Simulation summary

| compound | space group | functional | result |
|---|---|---|---|
| BaLaGa4 | Immm, no. 71 | r2SCAN | size of the La NMR quadrupolar coupling CQ 25.6 MHz; highest La NQR frequency 5.43 MHz; electric field gradient Vzz at Ga 1.76 ×10²¹ V/m²; electric field gradient asymmetry η at the gallium nucleus 0.77; size of the Ga NMR quadrupolar coupling CQ 7.29 MHz; highest Ga NQR frequency 3.99 MHz |
| Ti6ON | P-31c, no. 163 | r2SCAN | size of the O NMR quadrupolar coupling CQ 0.191 MHz; highest O NQR frequency 0.057 MHz; electric field gradient Vzz at N -0.41 ×10²¹ V/m²; electric field gradient asymmetry η at the nitrogen nucleus 0.00; size of the N NMR quadrupolar coupling CQ 0.204 MHz; highest N NQR frequency 0.153 MHz |
| BaMn(PO4)ClF | P2_1/c, no. 14 | r2SCAN+U | size of the Mn NMR quadrupolar coupling CQ 20.6 MHz; highest Mn NQR frequency 6.05 MHz; electric field gradient Vzz at P -0.79 ×10²¹ V/m²; electric field gradient asymmetry η at the phosphorus nucleus 0.66; electric field gradient Vzz at Cl 5.61 ×10²¹ V/m²; electric field gradient asymmetry η at the chlorine nucleus 0.23 |
| Sr2Ir3PdGa4 | P-4m2, no. 115 | r2SCAN | size of the Pd NMR quadrupolar coupling CQ 171 MHz; highest Pd NQR frequency 51.3 MHz |
| NbPd4Au3 | I4/mmm, no. 139 | r2SCAN | size of the Pd NMR quadrupolar coupling CQ 99.3 MHz; highest Pd NQR frequency 28.9 MHz |
| Sc2ZrRu3 | P-3m1, no. 164 | r2SCAN | size of the Zr NMR quadrupolar coupling CQ 2.98 MHz; highest Zr NQR frequency 0.893 MHz |
| Ca2Mg15In2 | R-3m | r2SCAN | size of the In NMR quadrupolar coupling CQ 32.7 MHz; highest In NQR frequency 5.44 MHz |
| NbVSi | Pnma, no. 62 | r2SCAN | size of the V NMR quadrupolar coupling CQ 3.60 MHz; highest V NQR frequency 0.770 MHz; electric field gradient Vzz at Si -1.35 ×10²¹ V/m²; electric field gradient asymmetry η at the silicon nucleus 0.42 |
| LaPd3Al2 | P6/mmm, no. 191 | r2SCAN | size of the Pd NMR quadrupolar coupling CQ 66.2 MHz; highest Pd NQR frequency 19.5 MHz; electric field gradient Vzz at Al -2.44 ×10²¹ V/m²; electric field gradient asymmetry η at the aluminum nucleus 0.00; size of the Al NMR quadrupolar coupling CQ 8.64 MHz; highest Al NQR frequency 2.59 MHz |
| SrCaLaSbO6 | Pc, no. 7 | r2SCAN | size of the Ca NMR quadrupolar coupling CQ 0.609 MHz; highest Ca NQR frequency 0.118 MHz; electric field gradient Vzz at La -12.3 ×10²¹ V/m²; electric field gradient asymmetry η at the lanthanum nucleus 0.32; size of the La NMR quadrupolar coupling CQ 61.4 MHz; highest La NQR frequency 13.0 MHz |
| Ti2TaZn6 | P6/mmm | r2SCAN | size of the Ta NMR quadrupolar coupling CQ 3704 MHz; highest Ta NQR frequency 794 MHz; electric field gradient Vzz at Zn 4.31 ×10²¹ V/m²; electric field gradient asymmetry η at the zinc nucleus 0.46; size of the Zn NMR quadrupolar coupling CQ 12.7 MHz; highest Zn NQR frequency 3.67 MHz |
| KSb3O4Br2 | Amm2, no. 38 | r2SCAN | size of the O NMR quadrupolar coupling CQ 5.11 MHz; highest O NQR frequency 1.52 MHz |
| Ca4MgTa3N8 | R-3m | r2SCAN | size of the Ta NMR quadrupolar coupling CQ 1141 MHz; highest Ta NQR frequency 244 MHz |
| Na2ZnNiF6 | P21/c | r2SCAN+U | size of the Zn NMR quadrupolar coupling CQ 1.25 MHz; highest Zn NQR frequency 0.338 MHz; electric field gradient Vzz at Ni -0.055 ×10²¹ V/m²; electric field gradient asymmetry η at the nickel nucleus 0.40; size of the Ni NMR quadrupolar coupling CQ 0.216 MHz; highest Ni NQR frequency 0.111 MHz |
| BaPt5Ge2 | Immm, no. 71 | r2SCAN | size of the Ge NMR quadrupolar coupling CQ 44.5 MHz; highest Ge NQR frequency 7.40 MHz |
| NaLiMnO3 | C2/m | r2SCAN+U | size of the Mn NMR quadrupolar coupling CQ 14.3 MHz; highest Mn NQR frequency 4.27 MHz |
| ErNiGa | Pnma, no. 62 | r2SCAN | size of the Ga NMR quadrupolar coupling CQ 24.5 MHz; highest Ga NQR frequency 12.2 MHz |
| Mg3NiGa3Ge2 | P-62m, no. 189 | r2SCAN | size of the Ni NMR quadrupolar coupling CQ 14.6 MHz; highest Ni NQR frequency 7.29 MHz; electric field gradient Vzz at Ga -5.24 ×10²¹ V/m²; electric field gradient asymmetry η at the gallium nucleus 0.42; size of the Ga NMR quadrupolar coupling CQ 21.6 MHz; highest Ga NQR frequency 11.1 MHz |
| Sc3CuGa3Ge2 | P-62m, no. 189 | r2SCAN | size of the Cu NMR quadrupolar coupling CQ 12.2 MHz; highest Cu NQR frequency 6.10 MHz; electric field gradient Vzz at Ga -4.30 ×10²¹ V/m²; electric field gradient asymmetry η at the gallium nucleus 0.41; size of the Ga NMR quadrupolar coupling CQ 17.8 MHz; highest Ga NQR frequency 9.13 MHz |
| Cs2KAg3As2 | R-3m, no. 166 | r2SCAN+rVV10 | size of the K NMR quadrupolar coupling CQ 1.36 MHz; highest K NQR frequency 0.680 MHz; electric field gradient Vzz at Ag -20.4 ×10²¹ V/m²; electric field gradient asymmetry η at the silver nucleus 0.22; electric field gradient Vzz at As 2.95 ×10²¹ V/m²; electric field gradient asymmetry η at the arsenic nucleus 0.00 |
| Cs2Li2PaTe4 | C2/m | r2SCAN+rVV10 | size of the Li NMR quadrupolar coupling CQ 0.034 MHz; highest Li NQR frequency 0.018 MHz |
| SrCu2GaAl2 | Cmcm, no. 63 | r2SCAN | size of the Cu NMR quadrupolar coupling CQ 9.74 MHz; highest Cu NQR frequency 5.10 MHz; electric field gradient Vzz at Ga -4.20 ×10²¹ V/m²; electric field gradient asymmetry η at the gallium nucleus 0.26; size of the Ga NMR quadrupolar coupling CQ 17.4 MHz; highest Ga NQR frequency 8.78 MHz |
| Pb2InGeS5 | Cmc2_1, no. 36 | r2SCAN | size of the Ge NMR quadrupolar coupling CQ 33.2 MHz; highest Ge NQR frequency 5.51 MHz |
| Ag2SnGeS4 | Pmn21 | r2SCAN | size of the Ge NMR quadrupolar coupling CQ 15.9 MHz; highest Ge NQR frequency 2.45 MHz |